Q: What does HSE06 on r2SCAN geometries give for an O atom (bonded to 2 In, 1 Ga and 1 Zn at 1.85 to 2.47 Å) in melt-quenched amorphous InGaZnO4 (quench rate 270 K/ps) (defect-free, quenched sample 3) (remark: such values missed their lab check; a learned potential made the glass; the sign means little, as η is near 1)?
A: The nuclear quadrupole coupling constant C_Q of ¹⁷O is -3.67 MHz.